DFT results

Task: estimate the rev-vdW-DF2 result for a two-dimensional crystal of Po3Bi2 in R-3m, no. 166 (3 layers).
Answer: electron affinity 4.86 eV

Task: estimate the PBEsol result for the LiVF4 (010) surface in Cmmm, no. 65 (10.0 Å film).
Answer: magnetic moment 0.33 μB per atom

Task: estimate the PBEsol result for the YZrP2 (10-10) surface in R-3m, no. 166 (11.0 Å film).
Answer: density of states within about 0.2 eV of the Fermi level 0.520 states/eV per atom

Q: What does HISS give for a two-dimensional crystal of PbZnTe2 (remark: doubtful)?
A: The electron affinity is 3.94 eV.

Q: What does r2SCAN give for the TiIrCoAl (110) surface in P4mm, no. 99 (6.4 Å film)?
A: The work function is 4.85 eV.

Q: What does r2SCAN give for the Ti2WCu (110) surface in P4/mmm, no. 123 (4.5 Å film)?
A: The density of states within about 0.2 eV of the Fermi level is 0.906 states/eV per atom.

Q: What does HSE06 give for Pb replacing Ga (site 4 of 7) in Ga7N3P4 in Cm, no. 8 (1 in 21)?
A: The substitution energy is 3.24 eV.

Q: What does HSE06 give for Ca2MgAg4Al3 in P-4m2?
A: The density of states within about 0.4 eV of the Fermi level is 0.428 states/eV per atom.

Q: What does HSEsol give for the beta-plumbic oxide (110) surface (14.1 Å film)?
A: The calculated band gap is 0.65 eV.
Experiment gives bulk PbO2 (β, P42/mnm) an optical gap of 1.7 eV.

Task: estimate the r2SCAN result for CaIr4Si2 in P42/mnm.
Answer: lattice constant a 7.581 Å, lattice constant c 3.824 Å, density 13.07 g/cm³, mean distance to the nearest neighbour 2.507 Å and shortest distance between two atoms 2.438 Å

Task: estimate the PBEsol result for the CaAg2Ga2 (100) surface in P4/nmm, no. 129 (6.4 Å film).
Answer: mean distance to the nearest neighbour 2.675 Å, distance between the film's outermost nuclei 4.426 Å and shortest distance between two atoms 2.478 Å

Q: What does PBEsol give for the (001) surface of PtCu in I41/amd (15.2 Å film)?
A: The density of states within about 0.2 eV of the Fermi level is 1.044 states/eV per atom.

Task: estimate the HSE12 result for a (110) slab of barium chromate(VI) (BaCrO4) in I41/amd, no. 141 (8.3 Å film).
Answer: ionization energy 8.18 eV

Task: estimate the PBEsol result for NaLiMnIBr3 in P1, no. 1.
Answer: hole mass (harmonic mean over directions) 3.346 m_e, shear modulus (Hill average) 2.28 GPa, Young's modulus (Hill average) 6.09 GPa, highest zone-centre vibration of the computed cell 320.3 cm⁻¹, largest spin moment on one atom 4.316 μB and Poisson's ratio (Hill average) 0.335

Task: estimate the r2SCAN result for Cd replacing Nb (3-fold site) in Nb4AlC3 MAX phase (4.17% Cd) (remark: doubtful).
Answer: mean distance from the doped site to its 3 nearest neighbours 2.635 Å

Task: estimate the r2SCAN result for Sn3PbSSe2Te in I4/mmm.
Answer: density 6.399 g/cm³, mean distance to the nearest neighbour 2.966 Å, lattice constant a 6.128 Å, lattice constant c 24.36 Å, mean distance from Sn to its 6 nearest neighbours 3.054 Å and mean distance from Pb to its 6 nearest neighbours 3.071 Å